Simulation summary

Zr2CaTeO8 [Cmmm], point defect S_O (next to 1 Ca, 1 Te and 1 Zr), site fraction 1/16 | DFT (r2SCAN) | ΔE_sub: 3.75 eV